Computed values

According to binary-encounter-Bethe (BEB) theory on Hartree-Fock orbitals with an ωB97M-V threshold, gaseous Sb(NH2)2 (name: diamidoantimony) (remark: not checked against measurements) has a total electron-impact ionization cross section at 8 eV of 0.239 Å², a total electron-impact ionization cross section at 10 eV of 0.705 Å², a total electron-impact ionization cross section at 12 eV of 1.36 Å², a total electron-impact ionization cross section at 15 eV of 2.66 Å², a total electron-impact ionization cross section at 20 eV of 4.71 Å² and a total electron-impact ionization cross section at 30 eV of 7.51 Å². According to binary-encounter-Bethe (BEB) theory on Hartree-Fock orbitals with an ωB97M-V threshold, gaseous RhCp(C2Me2) (name: (2-butyne)(cyclopentadienyl)rhodium) (remark: not checked against measurements; Hartree-Fock's electronic state may differ from DFT's) has a total electron-impact ionization cross section at 8 eV of 0.0696 Å², a total electron-impact ionization cross section at 10 eV of 0.832 Å², a total electron-impact ionization cross section at 12 eV of 2.16 Å², a total electron-impact ionization cross section at 15 eV of 4.62 Å², a total electron-impact ionization cross section at 20 eV of 9.96 Å² and a total electron-impact ionization cross section at 30 eV of 17.8 Å². At the binary-encounter-Bethe (BEB) theory on Hartree-Fock orbitals with an ωB97M-V threshold level, gaseous Ir(EtCp)(CO)2 (name: dicarbonyl(ethylcyclopentadienyl)iridium) (remark: not checked against measurements; Hartree-Fock's electronic state may differ from DFT's) shows a total electron-impact ionization cross section at 8 eV of 0.126 Å², a total electron-impact ionization cross section at 10 eV of 0.614 Å², a total electron-impact ionization cross section at 12 eV of 1.57 Å², a total electron-impact ionization cross section at 15 eV of 3.60 Å², a total electron-impact ionization cross section at 20 eV of 8.30 Å² and a total electron-impact ionization cross section at 30 eV of 16.3 Å². At the binary-encounter-Bethe (BEB) theory on Hartree-Fock orbitals with an ωB97M-V threshold level, gaseous Ir(Me-amd)(C2H4) (name: (N,N'-dimethylacetamidinato)(ethylene)iridium) (remark: not checked against measurements; Hartree-Fock's electronic state may differ from DFT's) shows a total electron-impact ionization cross section at 8 eV of 0.416 Å², a total electron-impact ionization cross section at 10 eV of 1.39 Å², a total electron-impact ionization cross section at 12 eV of 2.93 Å², a total electron-impact ionization cross section at 15 eV of 5.61 Å², a total electron-impact ionization cross section at 20 eV of 11.0 Å² and a total electron-impact ionization cross section at 30 eV of 19.0 Å². According to binary-encounter-Bethe (BEB) theory on Hartree-Fock orbitals with an ωB97M-V threshold, gaseous Zr(NMe2)2 (name: bis(dimethylamido)zirconium) (remark: not checked against measurements; its ionization threshold is unsure; Hartree-Fock's electronic state may differ from DFT's; a ground state's spin is unsure; spin-contaminated) has a total electron-impact ionization cross section at 8 eV of 1.11 Å², a total electron-impact ionization cross section at 10 eV of 2.22 Å², a total electron-impact ionization cross section at 12 eV of 3.51 Å², a total electron-impact ionization cross section at 15 eV of 5.54 Å², a total electron-impact ionization cross section at 20 eV of 9.67 Å² and a total electron-impact ionization cross section at 30 eV of 15.6 Å². According to binary-encounter-Bethe (BEB) theory on Hartree-Fock orbitals with an ωB97M-V threshold, gaseous Ta(OH) (name: hydroxotantalum) (remark: not checked against measurements; Hartree-Fock's electronic state may differ from DFT's) has a total electron-impact ionization cross section at 8 eV of 0.297 Å², a total electron-impact ionization cross section at 10 eV of 1.29 Å², a total electron-impact ionization cross section at 12 eV of 2.31 Å², a total electron-impact ionization cross section at 15 eV of 3.49 Å², a total electron-impact ionization cross section at 20 eV of 5.06 Å² and a total electron-impact ionization cross section at 30 eV of 6.79 Å². At the binary-encounter-Bethe (BEB) theory on Hartree-Fock orbitals with an ωB97M-V threshold level, gaseous ZnCl(iPr-amd) (name: chloro(N,N'-diisopropylacetamidinato)zinc) (remark: not checked against measurements) shows a total electron-impact ionization cross section at 8 eV of 0.0320 Å², a total electron-impact ionization cross section at 10 eV of 0.405 Å², a total electron-impact ionization cross section at 12 eV of 0.944 Å², a total electron-impact ionization cross section at 15 eV of 3.24 Å², a total electron-impact ionization cross section at 20 eV of 9.23 Å² and a total electron-impact ionization cross section at 30 eV of 18.5 Å². At the binary-encounter-Bethe (BEB) theory on Hartree-Fock orbitals with an ωB97M-V threshold level, gaseous Nb(OEt)2 (name: diethoxoniobium) (remark: not checked against measurements; Hartree-Fock's electronic state may differ from DFT's) shows a total electron-impact ionization cross section at 8 eV of 0.328 Å², a total electron-impact ionization cross section at 10 eV of 0.878 Å², a total electron-impact ionization cross section at 12 eV of 1.56 Å², a total electron-impact ionization cross section at 15 eV of 3.31 Å², a total electron-impact ionization cross section at 20 eV of 7.12 Å² and a total electron-impact ionization cross section at 30 eV of 12.8 Å². According to binary-encounter-Bethe (BEB) theory on Hartree-Fock orbitals with an ωB97M-V threshold, gaseous AlCpCl (name: chloro(cyclopentadienyl)aluminium) (remark: not checked against measurements) has a total electron-impact ionization cross section at 8 eV of 0.222 Å², a total electron-impact ionization cross section at 10 eV of 0.718 Å², a total electron-impact ionization cross section at 12 eV of 1.71 Å², a total electron-impact ionization cross section at 15 eV of 3.68 Å², a total electron-impact ionization cross section at 20 eV of 7.25 Å² and a total electron-impact ionization cross section at 30 eV of 12.3 Å². According to binary-encounter-Bethe (BEB) theory on Hartree-Fock orbitals with an ωB97M-V threshold, gaseous Al(EtCp)Me2 (name: (ethylcyclopentadienyl)dimethylaluminium) (remark: not checked against measurements) has a total electron-impact ionization cross section at 8 eV of 0.0146 Å², a total electron-impact ionization cross section at 10 eV of 0.593 Å², a total electron-impact ionization cross section at 12 eV of 1.57 Å², a total electron-impact ionization cross section at 15 eV of 3.78 Å², a total electron-impact ionization cross section at 20 eV of 9.18 Å² and a total electron-impact ionization cross section at 30 eV of 17.1 Å². At the binary-encounter-Bethe (BEB) theory on Hartree-Fock orbitals with an ωB97M-V threshold level, gaseous GeMe(NH2)2 (name: diamido(methyl)germanium) (remark: not checked against measurements) shows a total electron-impact ionization cross section at 8 eV of 0.164 Å², a total electron-impact ionization cross section at 10 eV of 0.505 Å², a total electron-impact ionization cross section at 12 eV of 0.966 Å², a total electron-impact ionization cross section at 15 eV of 2.12 Å², a total electron-impact ionization cross section at 20 eV of 4.58 Å² and a total electron-impact ionization cross section at 30 eV of 8.16 Å². At the binary-encounter-Bethe (BEB) theory on Hartree-Fock orbitals with an ωB97M-V threshold level, gaseous WF(OH) (name: fluoro(hydroxo)tungsten) (remark: not checked against measurements; Hartree-Fock's electronic state may differ from DFT's; a ground state's spin is unsure) shows a total electron-impact ionization cross section at 8 eV of 0.0105 Å², a total electron-impact ionization cross section at 10 eV of 0.380 Å², a total electron-impact ionization cross section at 12 eV of 0.920 Å², a total electron-impact ionization cross section at 15 eV of 1.73 Å², a total electron-impact ionization cross section at 20 eV of 3.14 Å² and a total electron-impact ionization cross section at 30 eV of 5.27 Å².